Calculated properties

HfZr2Nb6Mo3 (Cmmm) by MACE-MPA-0 (machine-learned potential) -> formation energy 0.0 eV/atom
Al2CoLaLi (P4/mmm, tetragonal) by SevenNet-l3i5 (machine-learned potential) -> formation energy -0.2 eV/atom
Hf4SSe7 (P3m1) by rVV10 -> formation energy -1.3 eV/atom
TaNi2Sn (Fm-3m) by RPA@PBEsol (remark: doubtful: it includes the strain energy of another functional's geometry) -> formation energy -0.2 eV/atom
BaSrCd4In2Ga2 (Amm2) by DFT-HSE06 -> formation energy -0.4 eV/atom
Cs5F4Cl (C2/m) by r2SCAN+D4 -> formation energy -2.7 eV/atom
Au2NbHf5 (P-4m2, tetragonal) by DFT-r2SCAN -> formation energy -0.3 eV/atom
HfCdN2 (R-3m, rhombohedral) by DFT-HSE06 (remark: doubtful: it includes the strain energy of another functional's geometry) -> formation energy -0.8 eV/atom
Ni3Ca2As (R-3m, rhombohedral) by TM -> formation energy -0.4 eV/atom
Sr2NiO2F2 (I4/mmm) by MS-B86bl (remark: doubtful: it includes the strain energy of another functional's geometry) -> formation energy -2.5 eV/atom
CsBaP (P4/nmm) by DFT-r2SCAN -> formation energy -0.9 eV/atom
Zr2PtAl3 (Cmmm) by TM -> formation energy -0.6 eV/atom
ScLiI4 (P2/m, monoclinic) by DFT (LDA) -> formation energy -1.6 eV/atom
Mo4WRu3 (I4/mmm) by WC (remark: doubtful: it includes the strain energy of another functional's geometry) -> formation energy 0.2 eV/atom
SnPt2AgSr (I-4m2, tetragonal) by DFT (LDA) -> formation energy -0.5 eV/atom
Pd2Zr2Ca (I4/mmm, tetragonal) by MS1 -> formation energy -0.5 eV/atom
AlTiC2 (P4/mmm, tetragonal) by PET-OMat-S (machine-learned potential) -> formation energy -0.1 eV/atom
Lu2Sn (P63/mmc) by DFT-PBEsol -> formation energy -0.5 eV/atom
Ge3C (R-3m, rhombohedral) by PET-OMat-S (machine-learned potential) -> formation energy 0.5 eV/atom
ThCr2Si2-type Co2SrSi2 (I4/mmm, tetragonal) by DFT-HSE06 -> formation energy -0.3 eV/atom
Pt3CaB (P-6m2, hexagonal) by OFR2 (remark: doubtful: it includes the strain energy of another functional's geometry) -> formation energy -0.7 eV/atom
LaPtGa2Al (Imm2) by DFT-r2SCAN -> formation energy -1.0 eV/atom
Zn2Sn2Se3Te (C2, monoclinic) by vdW-DF (remark: doubtful: it relaxed to a cell whose proportions differ from the given one's by over 8%) -> formation energy -0.5 eV/atom
RhRbS2 (R-3m, rhombohedral) by MS2 (remark: doubtful: it includes the strain energy of another functional's geometry) -> formation energy -0.8 eV/atom
InSc5Hf3 (Imm2, orthorhombic) by r2SCAN+SOC (remark: doubtful: it includes the strain energy of another functional's geometry) -> formation energy 0.0 eV/atom
In2ScYN4 (R-3m, rhombohedral) by PET-OMat-S+D3(BJ) (machine-learned potential) -> formation energy -0.9 eV/atom
CdIn2SiO6 (R-3) by DFT-r2SCAN -> formation energy -1.9 eV/atom
TiZrHfN3 (P3m1, trigonal) by DFT-PBEsol -> formation energy -1.9 eV/atom
SnAg4Ni (C2/m, monoclinic) by AM05 -> formation energy 0.1 eV/atom
FeCrV2 (Fm-3m, cubic) by DFT-HSE06 -> formation energy 0.3 eV/atom
Cd4STe3 (Amm2, orthorhombic) by PET-OMat-S (machine-learned potential) -> formation energy -0.5 eV/atom
LaYIn2S6 (Pmn21) by DFT-r2SCAN -> formation energy -1.6 eV/atom